Calculations on an antimony-for-silicon substitution (SbSi) in Ag₃SiF₇ in #8 (1 in 4) with r2SCAN (remark: doubtful: it includes the strain energy of another functional's geometry) yield a ΔE_sub of 5.5 eV.